crystal  symmetry  functional  maximum directional lattice thermal conductivity at 300 K from the Boltzmann transport equation with r2SCAN [W/mK]  phonon mean free path at which the normalized cumulative κ_L reaches 0.5 (BTE with r2SCAN, T = 300 K) [nm]  mean κ_lat at 300 K with no phonon–isotope scattering (r2SCAN phonon BTE) [W/mK]
Na2Zn(CO3)2  R-3  DFT (r2SCAN)  2.73  8.2  2.65
NaZnP  P4/nmm  DFT (r2SCAN)  3.60  18.3  3.18
NaZnSb  P6_3mc  DFT (r2SCAN)  2.10  10.3  2.10